First-principles data

We ran r2SCAN ΔSCF on r2SCAN+rVV10 geometries on an N atom (bonded to 2 C and Zr) of intact adsorbed Zr(NEtMe)4 on CoSi₂(111) (bare, Si-Co-Si termination) (coverage 0.91 per nm²) (remark: its lab check passed, but had no case like this; the hole is probably overscreened in this small cell) and found that its core-level N 1s binding energy (from the Fermi level, calibrated to one measured line) is 397.93 eV. We ran DFT (r2SCAN) on wz-AlN with a cation-site In concentration of 8.33% ((0001) film at -2% biaxial strain, one quasi-random Al44In4N48 cell) (remark: the same calculation in r2SCAN+rVV10 missed its lab check) and found that its optical permittivity perpendicular to c is 4.32 and its optical permittivity along c is 4.56. We ran transition-state theory on r2SCAN+rVV10 on the reaction N-H* + Hf(NMe2)4 → N-Hf(NMe2)3* + HNMe2 (Hf(NMe2)4 = tetrakis(dimethylamido)hafnium) on AlN(0001) slab in which three of every four top aluminum atoms carry NH₂ and the fourth carries NH₃ (1.00 nm² cell, gas at 10 Pa) (remark: this method missed its lab check on sticking probabilities; crowded by its periodic images; the polar slab has an unscreened field) and found that its Arrhenius activation energy of the reaction from the adsorbed state (250 °C) is 0.58 eV, its log10 of the prefactor of the reaction from the adsorbed state in s⁻¹ (250 °C) is 11.1, its log10 of the rate constant of the reaction from the adsorbed state in s⁻¹ (250 °C) is 5.5 and its log10 of the reaction probability per collision (250 °C) is -8.2. When RuO4 adsorbed on a full inhibitor layer of HCOOH (bound by HCOOH + OH* → CHO2* + H2O; 1.4 per nm²) on amorphous SiO₂ with a methylated surface, used as a model of SiOCH, having 2.8 Si-CH₃ and 1.4 OH per square nanometer (1.45 nm² cell) is calculated with transition-state theory on ωB97M-V//r2SCAN+rVV10 (remark: not checked against measurements; one patch of a glass that a learned potential made; the slab may have a lower form; with estimated vibrations), the Arrhenius activation energy of molecular desorption (250 °C) is 0.43 eV, the log10 of the rate constant of molecular desorption in s⁻¹ (150 °C) is 10.3, the log10 of the rate constant of molecular desorption in s⁻¹ (250 °C) is 11.3 and the log10 of the rate constant of molecular desorption in s⁻¹ (350 °C) is 11.9. When the gas-phase dissociative electron attachment e⁻ + B(O)Me → BO⁻ + CH3 is calculated with r2SCAN-D4//ωB97X-D3(BJ) (remark: not checked against measurements), the thermochemical threshold energy at 0 K is 2.29 eV. When the gas-phase reaction [SnCl2]2 → 2 SnCl2 is calculated with a collision-limit estimate on ωB97M(2)//PBE0-D3(BJ) (remark: not checked against measurements), the log10 of an upper bound on the high-pressure rate constant in s⁻¹ (200 °C) is 6.4, the log10 of an upper bound on the high-pressure rate constant in s⁻¹ (300 °C) is 8.5 and the log10 of an upper bound on the high-pressure rate constant in s⁻¹ (400 °C) is 10.0. We ran DFT (r2SCAN) on an In atom (bonded to 6 O; 2.59 Å from the defect) at interstitial H (charge -1; as a hydroxyl; nearest metals In at 2.6 Å, In at 2.7 Å, Ga at 2.8 Å, In at 2.8 Å and In at 3.0 Å) in amorphous InGaZnO4 (cooled at 270 K/ps) (remark: such values missed their lab check, which had only other elements; a learned potential made the glass; metals trap two of the electrons, and in HSE06 such forms are almost never as stable as charge +1; includes a lasting rearrangement of the glass) and found that its quadrupole coupling C_Q of ¹¹⁵In is -183 MHz and its field-gradient asymmetry η is 0.17. When gaseous SiH2Cl2⁺ (doublet, cation of: dichlorosilane (DCS)) is calculated with ωB97X-D3(BJ), the Si-H distance (center to ligand) is 1.462 Å, the Si-Cl distance (center to ligand) is 2.090 Å, the Cl-Si-Cl angle is 78 degrees, the Cl-Si-H angle is 112 degrees and the H-Si-H angle is 122 degrees. We ran DD-PBE0 on HSE06 geometries on the (V_O–V_O) defect complex in hexagonal La₂O₃ [#164] (charge -2, spin 1, on the O site with 6 La at a mean 2.73 Å and the O site with 4 La at a mean 2.39 Å, about Cs symmetry, nucleus: La with 7 O at 2.32 to 2.74 Å, 6.64 Å from the atom with the most spin, mean of 2 alike) (remark: hardly checked against measurements for such a metal; the orbital term is left out, and may be large; the isotropic part lacks core polarization) and found that its isotropic ¹³⁹La hyperfine coupling a is 9.74 MHz and its axial ¹³⁹La hyperfine coupling b (A∥ = a + 2b) is -0.16 MHz. We ran DFT (r2SCAN) on the (Ge_Si–V_Si) defect complex in diamond cubic Si [#227] (in its lowest form at each charge) (remark: the spin is unsure) and found that its lowest principal value of the elastic dipole (positive if it expands the crystal) (charge -1, Fermi level at the valence band top) is -21.6 eV, its middle principal value of the elastic dipole (positive if it expands the crystal) (charge -1, Fermi level at the valence band top) is -7.9 eV and its highest principal value of the elastic dipole (positive if it expands the crystal) (charge -1, Fermi level at the valence band top) is -1.5 eV. When gaseous RuI4 (name: ruthenium tetraiodide) is calculated with CCSD(T)//ωB97X-D3(BJ) (remark: not checked against measurements), the vertical ionization energy is 8.14 eV and the adiabatic ionization energy is 8.25 eV. When the gas-phase dissociative electron attachment e⁻ + Si(nPr)(OMe)2 → Si(OMe)2 + nPr⁻ is calculated with r2SCAN-D4//ωB97X-D3(BJ) (remark: not checked against measurements), the thermochemical threshold energy at 0 K is 1.84 eV. We ran r2SCAN + T-matrix and Boltzmann transport on indium vacancies in zinc blende InP (charge -3, no free-carrier scattering) (remark: this method missed its lab check on dopants that give free carriers; the defect's scattering is probably a little low; the change in the bonds probably reaches beyond the atoms calculated; a lower structure may have been missed; this charge state may not be the stable one) and found that its threshold defect concentration (lowering the lattice thermal conductivity at 300 K by 10%) is 1.1e+18 cm⁻³ and its threshold defect concentration (lowering the lattice thermal conductivity at 300 K by 50%) is 1.6e+19 cm⁻³. When C_Se defect in a free-standing 1T-ZrSe₂ monolayer is calculated with hybrid DFT (HSE06) (remark: such sites, shapes and spins missed their lab check), the net spin moment (charge +2) is 0.0 μB, the distance from the C atom to its nearest neighbour, Se (charge +2) is 2.05 Å, the Bader charge of the C atom (charge +2) is -1.18 e, the net spin moment (charge +1) is 1 μB, the distance from the C atom to its nearest neighbour, Se (charge +1) is 1.96 Å and the Bader charge of the C atom (charge +1) is -1.24 e. We ran r2SCAN+rVV10 on a free-standing (0001) film of 5 cation layers cut from layered hexagonal (P63/mmc) GaN (indexed on a 3.3 × 3.3 × 4.7 Å cell, bare) (remark: not checked against measurements; the k-mesh can miss a band edge) and found that its electron affinity (from the bulk band edge, mean of both faces) is 3.15 eV. We ran ωB97X-D3(BJ) on the gas-phase reaction MoH2Cp2 + Si(OH)(OSiH3)3 → MoH(OSi(OSiH3)3)Cp2 + H2 (second reactant: a molecular model of a lone silanol; surface modeled: silica) and found that its Mo-H distance (reacting bond in the first reactant) is 1.67 Å, its Mo-H Mayer bond order (reacting bond in the first reactant) is 0.84, its Hirshfeld charge on the Mo in the first reactant is 0.35 e, its H-O distance (reacting bond in the second reactant) is 0.96 Å and its H-O Mayer bond order (reacting bond in the second reactant) is 0.93. When an O atom (bonded to 1 In and 2 Ga at 1.84 to 2.18 Å) in amorphous In-Ga mixed oxide with a molar In-to-Ga ratio of 1:1 (defect-free, quenched sample 3) is calculated with LAK on r2SCAN geometries (remark: such values missed their lab check; a learned potential made the glass), the quadrupole coupling C_Q of ¹⁷O is 5.32 MHz. When L21 Pd₂HfAl (r2SCAN structure) is calculated with HSE06 + Boltzmann transport with a constant mean free path (remark: the same calculation in r2SCAN missed its lab check; the lattice has imaginary phonons at 295 K in one or more functionals), the ordinary weak-field Hall coefficient at 295 K (negative if electron-like) is 0.097 ×10⁻¹⁰ m³/C. We ran DFT (r2SCAN) on substitutional Ru at the Al site of the Σ5 (310)[001] symmetric tilt grain boundary in CsCl-type IrAl (one solute atom per 0.85 nm²) (remark: not checked against measurements) and found that its segregation energy from a substitutional site in bulk IrAl (negative if bound) (most stable site) is -1.62 eV. When the gas-phase dissociative ionization e⁻ + V(NEtMe)3 → V(NEtMe)2 + NEtMe⁺ (rearranged) + 2 e⁻ is calculated with ωB97M-V//ωB97X-D3(BJ) (remark: not checked against measurements), the thermochemical threshold energy at 0 K is 8.18 eV. We ran DFT (r2SCAN) on interstitial H in amorphous In-Ga-Zn oxide (In:Ga:Zn = 1:1:2) (charge +1, as a hydroxyl whose O is bonded to Zn at 2.08 Å, Zn at 2.11 Å, In at 2.13 Å, with the next O 1.76 Å from H) (remark: a learned potential made the glass; this method's wavenumbers just missed their lab check) and found that its harmonic O-H stretch wavenumber is 3261 cm-1, its O-H bond length is 0.988 Å and its Bader charge of H is 0.62 e. When the (V_N–V_Si) defect complex in Si₂N₂O [#36] (charge 0, spin 1/2, about C1 symmetry, nucleus: O with 2 Si at 1.62 to 1.63 Å, 2.67 Å from the atom with the most spin) is calculated with PBEsol on HSE06 geometries, the isotropic ¹⁷O hyperfine coupling a is -2.34 MHz, the axial ¹⁷O hyperfine coupling b (A∥ = a + 2b) is -8.57 MHz, the quadrupole coupling eQVzz/h of ¹⁷O is -4.72 MHz and the net spin on the atom (in its Voronoi cell) is 0.049 electrons. When the polar Pca2₁ phase of Hf₀.₅Zr₀.₅O₂ with 6.25 cat.% Fe and compensating vacancies on 1.56% of O sites (stress-free, one quasi-random Hf15Zr15Fe2O63 cell, uniform polarization reversal with the polar and spacer layers swapping roles) is calculated with DFT-PBEsol (remark: not checked against measurements; another path to the same state is lower), the switching barrier is 88.1 meV per formula unit. When a free-standing (110) slab of polar orthorhombic (Pca21) Hf₀.₅Zr₀.₅O₂ with 8 cation layers (polar axis c, Hf and Zr in alternate planes, with 2 H2O taken up on each face per 37 Å² cell) is calculated with r2SCAN+rVV10 (remark: not checked against measurements; sensitive to the arrangement of H), the mean bond length of O bound to 3 cations (at the face with the higher vacuum level) is 2.09 Å, the mean Bader charge of O bound to 3 cations (at the face with the higher vacuum level) is -1.32 e, the mean bond length of OH bound to 1 cation (at the face with the higher vacuum level) is 1.98 Å, the mean Bader charge of OH bound to 1 cation (at the face with the higher vacuum level) is -0.66 e, the mean bond length of OH bound to 2 cations (at the face with the higher vacuum level) is 2.17 Å and the mean Bader charge of OH bound to 2 cations (at the face with the higher vacuum level) is -0.69 e.